Sc2MnPt3Si4 [P-4m2] by DFT (r2SCAN) => absolute value of the nuclear quadrupole coupling constant of manganese 11.9 MHz, position of the highest-frequency peak in the manganese NQR spectrum 3.22 MHz
SnGaAu2Sr [I-4m2, no. 119] by DFT (r2SCAN) => absolute value of the nuclear quadrupole coupling constant of gallium 14.2 MHz, position of the highest-frequency peak in the gallium NQR spectrum 7.11 MHz, main component Vzz of the EFG tensor at Sn -10.6 ×10²¹ V/m², EFG asymmetry parameter η at the Sn site 0.00
HfCr2Na2S6 [C2/m, no. 12] by DFT (r2SCAN) => absolute value of the nuclear quadrupole coupling constant of chromium 2.90 MHz, position of the highest-frequency peak in the chromium NQR spectrum 1.50 MHz, main component Vzz of the EFG tensor at Hf 3.99 ×10²¹ V/m², EFG asymmetry parameter η at the Hf site 0.91, absolute value of the nuclear quadrupole coupling constant of hafnium 325 MHz, position of the highest-frequency peak in the hafnium NQR spectrum 63.5 MHz
Cr2PrRbO8 [P-3m1, no. 164] by DFT (r2SCAN) => absolute value of the nuclear quadrupole coupling constant of chromium 2.75 MHz, position of the highest-frequency peak in the chromium NQR spectrum 1.37 MHz
LiCrF4 [P21/c] by r²SCAN+U => absolute value of the nuclear quadrupole coupling constant of chromium 22.0 MHz, position of the highest-frequency peak in the chromium NQR spectrum 11.0 MHz
Ni2Ca2O5 [Pbam, no. 55] by r²SCAN+U => absolute value of the nuclear quadrupole coupling constant of nickel 10.1 MHz, position of the highest-frequency peak in the nickel NQR spectrum 5.03 MHz
InRh3Hf2 [P4/mmm, no. 123] by DFT (r2SCAN) => absolute value of the nuclear quadrupole coupling constant of indium 85.9 MHz, position of the highest-frequency peak in the indium NQR spectrum 14.3 MHz
NaScCr2O8·2H2O [C2/c, no. 15] by DFT (r2SCAN) => absolute value of the nuclear quadrupole coupling constant of scandium 2.82 MHz, position of the highest-frequency peak in the scandium NQR spectrum 0.585 MHz, main component Vzz of the EFG tensor at Cr 0.94 ×10²¹ V/m², EFG asymmetry parameter η at the Cr site 0.88, absolute value of the nuclear quadrupole coupling constant of chromium 3.39 MHz, position of the highest-frequency peak in the chromium NQR spectrum 1.90 MHz
NbMgO3F [C2/m, no. 12] by DFT (r2SCAN) => absolute value of the nuclear quadrupole coupling constant of niobium 38.4 MHz, position of the highest-frequency peak in the niobium NQR spectrum 6.16 MHz, main component Vzz of the EFG tensor at F -5.40 ×10²¹ V/m², EFG asymmetry parameter η at the F site 0.38
Ga10CuLa2 [I4/mmm, no. 139] by DFT (r2SCAN) => absolute value of the nuclear quadrupole coupling constant of copper 2.62 MHz, position of the highest-frequency peak in the copper NQR spectrum 1.31 MHz
chantalite (CaAl2SiO8H4) by DFT (r2SCAN) => absolute value of the nuclear quadrupole coupling constant of aluminum 2.81 MHz, position of the highest-frequency peak in the aluminum NQR spectrum 0.829 MHz, main component Vzz of the EFG tensor at H 4.30 ×10²¹ V/m², EFG asymmetry parameter η at the H site 0.03, absolute value of the nuclear quadrupole coupling constant of hydrogen 0.297 MHz, position of the highest-frequency peak in the hydrogen NQR spectrum 0.225 MHz
ZnSc6Sb2 [P-62m, no. 189] by DFT (r2SCAN) => absolute value of the nuclear quadrupole coupling constant of antimony 16.0 MHz, position of the highest-frequency peak in the antimony NQR spectrum 4.81 MHz
Zn2BiCsBr8 [R-3, no. 148] by r²SCAN+rVV10 => absolute value of the nuclear quadrupole coupling constant of bismuth 2.88 MHz, position of the highest-frequency peak in the bismuth NQR spectrum 0.480 MHz, main component Vzz of the EFG tensor at Zn -4.47 ×10²¹ V/m², EFG asymmetry parameter η at the Zn site 0.00, absolute value of the nuclear quadrupole coupling constant of zinc 13.2 MHz, position of the highest-frequency peak in the zinc NQR spectrum 3.96 MHz
Sn4PdRh3Ca2 [P-4m2, no. 115] by DFT (r2SCAN) => absolute value of the nuclear quadrupole coupling constant of palladium 94.5 MHz, position of the highest-frequency peak in the palladium NQR spectrum 28.4 MHz
Ba4PdIn [C2/c] by DFT (r2SCAN) => absolute value of the nuclear quadrupole coupling constant of indium 193 MHz, position of the highest-frequency peak in the indium NQR spectrum 31.9 MHz
chalcopyrite cadmium silicon diarsenide [I-42d, no. 122] by DFT (r2SCAN) => absolute value of the nuclear quadrupole coupling constant of arsenic 100 MHz, position of the highest-frequency peak in the arsenic NQR spectrum 55.1 MHz
Ti2AsN [R3m, no. 160] by DFT (r2SCAN) => absolute value of the nuclear quadrupole coupling constant of nitrogen 0.258 MHz, position of the highest-frequency peak in the nitrogen NQR spectrum 0.193 MHz
GaSc6Te3S2 [C2/m, no. 12] by DFT (r2SCAN) => absolute value of the nuclear quadrupole coupling constant of sulfur 0.951 MHz, position of the highest-frequency peak in the sulfur NQR spectrum 0.478 MHz
ZnCu3Pd [C2/m, no. 12] by DFT (r2SCAN) => absolute value of the nuclear quadrupole coupling constant of zinc 8.65 MHz, position of the highest-frequency peak in the zinc NQR spectrum 2.59 MHz
Al5PdCoSr [Imm2, no. 44] by DFT (r2SCAN) => absolute value of the nuclear quadrupole coupling constant of cobalt 11.4 MHz, position of the highest-frequency peak in the cobalt NQR spectrum 2.29 MHz, main component Vzz of the EFG tensor at Pd 0.72 ×10²¹ V/m², EFG asymmetry parameter η at the Pd site 0.43, absolute value of the nuclear quadrupole coupling constant of palladium 11.5 MHz, position of the highest-frequency peak in the palladium NQR spectrum 3.34 MHz
Al2PdNi3Ti2 [P-4m2, no. 115] by DFT (r2SCAN) => absolute value of the nuclear quadrupole coupling constant of palladium 2.87 MHz, position of the highest-frequency peak in the palladium NQR spectrum 0.861 MHz, main component Vzz of the EFG tensor at Al -0.11 ×10²¹ V/m², EFG asymmetry parameter η at the Al site 0.80, absolute value of the nuclear quadrupole coupling constant of aluminum 0.389 MHz, position of the highest-frequency peak in the aluminum NQR spectrum 0.106 MHz
BaSr2VF8 [P2/m] by r²SCAN+U => absolute value of the nuclear quadrupole coupling constant of strontium 29.6 MHz, position of the highest-frequency peak in the strontium NQR spectrum 4.89 MHz, main component Vzz of the EFG tensor at V -2.55 ×10²¹ V/m², EFG asymmetry parameter η at the V site 0.05, absolute value of the nuclear quadrupole coupling constant of vanadium 3.21 MHz, position of the highest-frequency peak in the vanadium NQR spectrum 0.687 MHz
CaSb2F12 [P-1, no. 2] by r²SCAN+rVV10 => absolute value of the nuclear quadrupole coupling constant of antimony 54.0 MHz, position of the highest-frequency peak in the antimony NQR spectrum 16.0 MHz
InPdBaSi2 [I4mm, no. 107] by DFT (r2SCAN) => absolute value of the nuclear quadrupole coupling constant of indium 139 MHz, position of the highest-frequency peak in the indium NQR spectrum 23.1 MHz, main component Vzz of the EFG tensor at Si 4.53 ×10²¹ V/m², EFG asymmetry parameter η at the Si site 0.59